Simulation summary

amorphous indium gallium zinc oxide with an atomic ratio of In:Ga:Zn = 1:4:1, Ga atom (bonded to 4 O; to 5 O without the defect; 2.32 Å from the defect) at an O vacancy (charge +2; the missing O was bonded to 2 Ga and 1 Zn; nearest metals Ga at 2.0 Å, Ga at 2.3 Å, Ga at 2.6 Å, Zn at 2.7 Å and In at 3.4 Å) by LAK on r2SCAN geometries (remark: such values missed their lab check; a learned potential made the glass; includes a lasting rearrangement of the glass) → ⁷¹Ga QCC (C_Q) 17.7 MHz
sapphire (aluminum oxide), Pt in an interstitial position (Pt_{i}), spin state with total moment 1 μB for defect charge -1 and 0 μB for defect charge -2, metastable form of the defect at charge -1 by r2SCAN + one-dimensional multiphonon theory with HSE06 coupling (remark: one charge is never the lowest (negative U); one vibration describes it poorly; depends on where the coupling is taken; such values missed their lab check badly, and real capture can be far faster) → σn(T = 300 K) for direct multiphonon capture of an electron at a defect of charge -1 2.8e-18 cm²
V_O near the Si4O5N2/Si(001) interface, 4.7 Å into the amorphous Si4O5N2 from interface 1, total charge 0, reaction: among the atoms of Si-Si + HF, a step that breaks F-H and forms Si-H and Si-F by HSE06 hybrid DFT (remark: one path at one site in one model; the start is hardly a minimum; the reactants have a lower arrangement; not checked against measurements) → energy of the reaction-path starting point relative to the neutral site and HF at infinite separation 0.43 eV
N_3≡P configuration, P substituting for the dangling-bond Si, near the interface of Si3N4 on the polar Al0.25Ga0.75N faces, 5.1 Å into amorphous Si3N4 from interface 2 (N face, (000-1), of Al0.25Ga0.75N) by r2SCAN meta-GGA (remark: one site in one model; a metastable level in HSE06; the glass itself may hold the carrier; the defect moves or rebonds away from this site; a nearby site is lower; a lower state of another sort isn't counted; the same calculation in HSE06 missed its lab check) → (+2/+1) charge transition level above the VBM of Al0.25Ga0.75N 0.83 eV